Simulation summary

r2SCAN with a full core hole gives an O atom (neighbours Ga at 1.95 Å (which has 5 O), Zn at 1.98 Å (4 O), Zn at 2.10 Å (5 O), In at 2.37 Å (6 O)) in a-InGaZnO$_4$ model prepared by cooling at 270 K/ps (defect-free, melt-quenched sample 4, broadened by 1 eV, energy scale aligned to the experimental peak of ZnO) (remark: not checked against measurements; a learned potential made the glass) an O K-edge XANES peak height (absolute cross section, peak 1 of 3) of 1.21 Mb, an O K-edge XAS peak cross-section (peak 2 of 3) of 0.88 Mb and an oxygen K-edge X-ray absorption cross section at peak 3 of 3 of 0.62 Mb.